Computed values

When Cu3Si (space group Pmmn) is calculated with vdW-DF2, the D(E) averaged from about 0.4 eV below to about 0.4 eV above E_F is 0.260 states/eV per atom.